orthorhombic Tm4Pt17Al3 (Pmmm, orthorhombic), element: Al
functional: r2SCAN, with a core hole
site-averaged aluminum 2p3/2 XPS binding energy calculated with a core hole: 73.08 eV
ΔE_B of Al 2p3/2 (max − min over sites): 0.62 eV